r2SCAN+rVV10 gives a surface O atom (bonded to H, and to Sn of the adsorbate; accepting an H bond from O; 0.5 Å above the adsorbate-free surface's top heavy atom) beside the adsorbed product of the step O-Sn(NMe2)3* + H2O → O-Sn(NMe2)2(OH)* + HNMe2 (earlier: Sn(NMe2)4 binds at O-H and loses NMe2 as HNMe2) on hydroxylated β-Ga2O3(010), with 5.8 terminal OH and 5.8 bridging OH per nm² (coverage 0.73 per nm²) (remark: the product may have lower forms) an O-H bond distance of 0.96 angstrom, a d(O–Sn_ads) of 2.10 angstrom and a H···acceptor distance of the hydrogen bond accepted from O of 1.44 angstrom.
B3LYP-D4/C-PCM predicts that the transition state in the aqueous cleavage of the Si-H bond of Si(OH)-H on an edge of a ten-atom cage cut from silicon and capped with H, as on a (100) face (a cluster model of silicon) by acid hydrolysis with H3O⁺ (3 further explicit waters, etchant at 1 mol/L, direct path with no adduct; at this point: Si-O forms, Si-H breaks and H transfer) has an internuclear distance of the scissile Si–H bond to the leaving group of 1.651 angstrom, a magnitude of the unstable-mode frequency of 643 cm⁻¹, a Si···O distance for the bond being formed of 1.933 angstrom and an entering group–reaction centre–leaving group angle of 179 °.
r2SCAN+rVV10 gives the etch step (*Ge)GeH2(OH) → *GeH + GeH(OH)(g) (GeH(OH) leaving) on H-terminated Ge(111) (one H per surface Ge atom) (simulation cell of 1.25 nm²) (remark: its k-points omit Γ, so the gap may be too wide) a bottom of the slab's unoccupied states relative to vacuum at the end of the step, with any evolved gas removed of -3.20 eV.
ωB97M-V//ωB97X-D3(BJ) gives the gas-phase dissociation Si(OMe)3(dmp)⁺ → Si(OMe)3⁺ + dmp (dmp: 3-dimethylaminopropyl) (remark: not checked against measurements) an E_diss at 0 K of 2.90 eV.
LAK on r2SCAN geometries predicts that a Ga atom (neighbours O at 1.82, 1.82, 1.88 and 1.91 Å; nearest metal Ga at 2.83 Å; 2.61 Å from the defect) at interstitial H (charge +1; as a hydroxyl; nearest metals Zn at 2.4 Å, Ga at 2.6 Å, In at 2.7 Å, Ga at 2.9 Å and Ga at 3.3 Å) in amorphous In-Ga-Zn oxide (In:Ga:Zn = 1:4:1) (remark: such values missed their lab check; a learned potential made the glass) has a ⁷¹Ga quadrupolar coupling constant C_Q of -21.4 MHz and an EFG asymmetry parameter η of 0.56.
r2SCAN on r2SCAN+rVV10 geometries gives a C atom (in a molecule with no bond to the surface; bonded to 2 H, O and C; one of 4 alike) of intact adsorbed Si(OEt)4 on β-Si₃N₄(0001) surface with 6.0 NH₂ and 6.0 NH groups per nm² (0.67 nm⁻² coverage) a ground-state QTAIM charge of C of 0.48 e, a Bader charge on C in the core-hole state, including the charge of the hole of -0.57 e, a Bader electrons gained by the adsorbate upon core-hole creation (overestimates the charge transfer) of 0.06 and a highest minus lowest initial-state C 1s core-level shift (CLS) among like atoms of 0.21 eV.
r2SCAN+rVV10//rev-vdW-DF2 predicts that the reaction Rh(MeCp)(chd)* → Rh(chd)* + (MeCp)* on Rh(111) precovered with 10.2 H per nm² (1.57 nm² cell, chd: 1,3-cyclohexadiene) (remark: the same calculation in rev-vdW-DF2 missed its lab check on clean surfaces' barriers; the path may rise further; only an estimate, as no saddle converged; the slab's lower magnetic state isn't used) has a forward activation barrier from the adsorbed reactant of 0.51 eV.
HISS gives Al on Si's site next to C on Si's site in α-quartz SiO2 (P3221) (net spin 1 μB at charge 0 and 0 μB at charge -1) (remark: such values missed their lab check) a Franck–Condon energy EFC in final charge state 0, from the ground-state geometry of initial charge state -1 of 1.95 eV and a Franck–Condon energy EFC in final charge state -1, from the ground-state geometry of initial charge state 0 of 2.71 eV.